Computed values

r2SCAN+rVV10 gives a wurtzite Al0.67Sc0.33N(0001) thin-film capacitor with its top and bottom Nb(111) electrodes shorted together (8 cation planes thick, ordered alloy with zigzag chains of the rarer cation, bcc Nb strained to fit the film, abrupt single-domain model, at the interface that the polarization points toward) (remark: not checked against measurements; the electrode is strained by up to 5.3%) a 2D density of N(film)···Nb(electrode) close contacts of 3.6 per nm², a min. contact length (film N to electrode Nb) of 2.18 Å, a mean separation of film N and electrode Nb atoms in contact across the interface of 2.50 Å, a 2D density of Al(film)···Nb(electrode) close contacts of 18.1 per nm², a min. contact length (film Al to electrode Nb) of 2.68 Å and a mean separation of film Al and electrode Nb atoms in contact across the interface of 3.03 Å.